DFT results

Formula & Symmetry & System & Method & Remark & Result \\
\hline
tetragonal AgAl2V & P4/mmm, tetragonal & - & r²SCAN & - & cell length a 2.753 Å; c-axis lattice parameter 7.989 Å \\
AcCN2F & P21/m & (010) surface, 12.3 Å film & HSE & - & computed min. direct gap 4.604 eV \\
In8Te2Se3S3 & Cm & sheet, 2 layers & MS1 & doubtful & ionisation energy 5.3 eV \\
BaCaMg & I4mm & Cu substituting for Mg, 1 in 9 & HSE & - & DOS within ~0.4 eV of EF 0.901 states/eV per atom \\
ScHfCo2 & P4/mmm & (110) surface, 4.4 Å film & PBEsol+DMFT & - & computed band gap 0.0 eV \\
tetragonal CaIn2Ni2 (100) surface & I4/mmm, tetragonal & film 6.5 angstroms in thickness & GGA-PBEsol & - & specific surface energy 1.0 J/m2 \\
SrAgCu & I-4m2 & (100) surface, 4.3 Å film & HISS & doubtful & DOS within ~0.2 eV of EF 0.312 states/eV per atom \\
tetragonal FPRuSr (100) surface & P4/nmm, tetragonal & film 4.0 angstroms in thickness & HISS & - & computed min. direct gap 0.693 eV \\